Simulation summary

When an O atom (bonded to 2 Ga and 1 Zn; 2.89 Å from the defect) at an O vacancy holding two H (charge 0; as two H on metals; the missing O was bonded to 1 Ga and 3 Zn; nearest metals Zn at 2.0 Å, Zn at 2.1 Å, Ga at 2.6 Å, Zn at 2.8 Å and Zn at 3.3 Å) in amorphous In-Ga-Zn oxide (In:Ga:Zn = 1:3:6) is calculated with r2SCAN (remark: such values missed their lab check; a learned potential made the glass), the quadrupole coupling C_Q of ¹⁷O is 5.61 MHz and the field-gradient asymmetry η is 0.75. When the loss of H⁻ from CH2I2 on gas-phase electron attachment to leave neutral CHI2 is calculated with B2GP-PLYP-D3(BJ)//ωB97X-D3(BJ) (remark: not checked against measurements), the thermochemical threshold energy at 0 K is 3.51 eV. When the gas-phase ion-pair formation e⁻ + MoCl2(NCMe) → MoCl2⁻ + MeCN⁺ + e⁻ (NCMe: acetonitrile) is calculated with r²SCAN-D4//ωB97X-D3(BJ) (remark: not checked against measurements), the thermochemical threshold energy at 0 K is 11.26 eV. We ran LDA on nonpolar layered hexagonal Al0.75Sc0.25N with its layers held flat and magnesium substituting for 2.08% of the cations and oxygen for 2.08% of the anions (stress-free, Al35Sc12MgN47O SQS supercell, one configuration) (remark: not checked against measurements) and found that its energy relative to the wurtzite phase is 66.6 meV per formula unit. When the reaction O-[C5H10F3Si]* + Ru(EtCp)2 → O-Ru(EtCp)* + [C5H10F3Si]EtCp (Ru(EtCp)2 = bis(ethylcyclopentadienyl)ruthenium) at a full inhibitor layer of (dimethylamino)dimethyl(3,3,3-trifluoropropyl)silane (bound by SiMe2(C2H4CF3)(NMe2) + H* → SiC5H10F3* + C2H7N; 0.7 per nm²) on methylated amorphous SiO2 with 2.8 × 10¹⁴ Si-CH3/cm² and 1.4 × 10¹⁴ OH/cm² (SiOCH model) (1.45 nm² supercell, gas pressure 10 Pa) is calculated with transition-state theory on rev-vdW-DF2//r²SCAN+rVV10 (remark: not checked against measurements; a higher saddle may lie on the way; from a constrained structure, not a true saddle; one patch of a glass that a learned potential made; the slab may have a lower form; with estimated vibrations), the log10 of the net rate per site in s⁻¹, ignoring competing reactions (150 °C) is -36.7, the log10 of the net rate per site in s⁻¹, ignoring competing reactions (250 °C) is -28.9 and the log10 of the net rate per site in s⁻¹, ignoring competing reactions (350 °C) is -23.7. When the aqueous conversion of [Cu(C2H2O2S)(H2O)2]⁻ (distorted T-shaped, singlet, ligand bound by 1 thiol S) to [Cu(C2H2O2S)(H2O)]⁻ (T-shaped, singlet, ligand bound by 1 carboxyl O and 1 thiol S) (balanced by liquid water; ligand, in any protonation state: thioglycolate) is calculated with r²SCAN-D4/SMD//B3LYP-D4 with no outer waters (remark: not checked against measurements), the standard Gibbs energy change at 25 °C is -6.4 kJ/mol. When the surface reaction CHNH2(ads) → CHNH(ads) + H(ads) on C49-TiSi2(021) with Si termination (lattice parameters a < c < b) is calculated with optB88-vdW//rev-vdW-DF2 (remark: the same calculation in rev-vdW-DF2 missed its lab check; the surface itself rearranges), the activation barrier from the adsorbed reactant is 0.88 eV. We ran r²SCAN-D4//ωB97X-D3(BJ) on the gas-phase bond fission of Nb(O)H2 yielding NbH2 + O (remark: not checked against measurements) and found that its bond dissociation energy at 0 K is 7.83 eV. When a Ga atom (bonded to 5 O; 3.91 Å from the defect) at interstitial H (charge -1; as H on metal; nearest metals Zn at 1.7 Å, Zn at 1.9 Å, In at 2.2 Å, Ga at 2.7 Å and Ga at 3.1 Å) in InGaZnO4 (amorphous, quench rate = 3 K/ps) is calculated with HSE06 on r²SCAN geometries (remark: such values missed their lab check; a learned potential made the glass; usually not the lowest form at this charge; includes a lasting rearrangement of the glass), the quadrupole coupling C_Q of ⁷¹Ga is -17.3 MHz. We ran rev-vdW-DF2 on r²SCAN+rVV10 geometries on one Ar atom in a-Al3O3N (diffusion bottleneck of a single cell, ring with 6 Al, 2 N and 4 O, center 0.66 Å from the nearest atom of the guest-free host, shortest contact d(Ar–Al) = 2.27 Å) (remark: not checked against measurements; a learned potential made the glass; bonds of the glass change) and found that its barrier to permeation (highest point of the easiest path through the glass, relative to the free gas) is 5.69 eV and its barrier to diffusion (highest point of the easiest path through the glass, relative to the lowest site) is 3.32 eV. We ran RPBE on r²SCAN geometries on Cu migration by the vacancy mechanism in WC (P-6m2) (on W's site, paired with a vacancy of W) (remark: not checked against measurements) and found that its solute-vacancy binding energy (positive if they attract) is 0.61 eV. We ran dielectric-dependent range-separated hybrid r²SCAN on freestanding 1T-ZrS2 monolayer with one O adatom (remark: the same atoms are lower as another defect; such values missed their lab check) and found that its transition level above valence band (+1/0) is 0.60 eV, its transition level below conduction band (+1/0) is 2.26 eV and its transition level relative to the vacuum level (+1/0) is -6.91 eV. When the gas-phase reaction AuCl(C2H4) → AuCl + C2H4 is calculated with a collision-limit estimate on r²SCAN-D4//PBE0-D3(BJ) (remark: not checked against measurements), the log10 of an upper bound on the high-pressure rate constant in s⁻¹ (200 °C) is -6.6, the log10 of an upper bound on the high-pressure rate constant in s⁻¹ (300 °C) is -2.4 and the log10 of an upper bound on the high-pressure rate constant in s⁻¹ (400 °C) is 0.5. When CH3Cl on the hydroxylated (0001) face of alpha-phase Al2O3 bearing 15.3 bridging OH nm⁻² (molecular adsorption, coverage 0.73 nm⁻²) is calculated with RPBE-D3//r²SCAN+rVV10 (remark: not checked against measurements), the adsorption energy (negative if bound) is -0.41 eV. We ran RPBE//rev-vdW-DF2 on MoO(NH)Cl3 adsorbed on Mo/N-terminated β-Mo2N(001) (remark: the same calculation in rev-vdW-DF2 missed its lab check) and found that its formation energy (against Mo(s), HCl(g), NH3(g), H2O(g) and H2(g)) is -4.22 eV. When the CH3O/ZrSi2(021) adlayer (Si-terminated substrate, axes c < a < b) (supercell area of 0.92 nm²) is calculated with rev-vdW-DF2 (remark: the surface itself rearranges), the work function (9.8 per nm²) is 2.70 eV, the mean Bader charge per adsorbate (9.8 per nm²) is -0.83 e, the work function (10.9 per nm²) is 2.56 eV and the mean Bader charge per adsorbate (10.9 per nm²) is -0.83 e. When loss of one F atom from adsorbed AlH(CH3)2F to the surface, forming AlH(CH3)2* and F*, on Al-terminated Al3Ti(110) is calculated with optB88-vdW//rev-vdW-DF2 (remark: this method puts whole depositions too far uphill), the reaction energy (each species adsorbed separately) is 0.48 eV. We ran HSE06 on r²SCAN+rVV10 geometries on anatase TiO2 with 3 Zr for Ti in 8 formula units (one quasi-random cell, stress-free, space group P2) (remark: not checked against measurements) and found that its theoretical band gap is 3.82 eV. When Ge (Fd-3m) with As on 1.85% of the Ge sites (8.1×10²⁰ cm⁻³) (periodic array of neutral dopants, at the undoped r2SCAN lattice, no spin-orbit coupling, conduction band edge taken at L) is calculated with HSE06 on r²SCAN geometries (remark: this method missed its lab check; the Fermi level is uncertain; the sampled k-points may miss some valleys), the Fermi level above the valence band edge is 1.134 eV and the rise of the absorption edge is 0.457 eV. When cubic V (Im-3m, cubic) is calculated with RPBE (remark: not checked against measurements), the Fermi surface area summed over both spins is 85.2 Å⁻², the mean Fermi velocity is 4.51 ×10⁵ m/s and the density of states at the Fermi level is 1.84 states/(eV atom). When N on O's site in amorphous In-Ga-Zn oxide (In:Ga:Zn = 1:2:1) (at an O site originally bonded to Ga at 1.84 Å, Ga at 1.87 Å, Zn at 2.33 Å) is calculated with HSE06 (relaxed in HSE06) (remark: a learned potential made the glass; not checked against measurements, and a related check on crystals missed; the RPA puts such levels lower in energy; one site in one model), the transition level below conduction band (+1/-1) is 0.93 eV. We ran r2SCAN on an O atom (bonded to 3 In and 1 Ga; 2.81 Å from the defect) at interstitial H (charge -1; as H on metal; nearest metals In at 1.9 Å, In at 2.0 Å, Ga at 3.0 Å, In at 3.1 Å and In at 3.4 Å) in amorphous In-Ga-O with In:Ga = 3:1 (remark: such values missed their lab check; a learned potential made the glass; usually not the lowest form at this charge; includes a lasting rearrangement of the glass) and found that its quadrupole coupling C_Q of ¹⁷O is -3.58 MHz and its field-gradient asymmetry η is 0.18. When R-type (parallel) bilayer GaS with the stacking sequence AbbA BccB (stacking order: bottom → top, anions: uppercase) is calculated with optB86b-vdW (remark: not checked against measurements; sensitive to the choice of valence shells), the interlayer spacing between the facing atomic planes is 3.114 Å. We ran r²SCAN+rVV10//rev-vdW-DF2 on an adlayer of CH3C on Si-terminated PtSi(011) (axes b < a < c) (1.58 nm² cell) (remark: not checked against measurements) and found that its mean formation energy per adsorbate (0.6 per nm², against CH4(g) and H2(g)) is 2.54 eV.